Computed values

| compound | theory | remark | binding energy of the free neutral atom to the sheet (positive if bound) [eV] |
|---|---|---|---|
| interstitial Cu inside the layer in free-standing monolayer 2H-MoTe2 | rev-vdW-DF2 | not checked against measurements | 1.62 |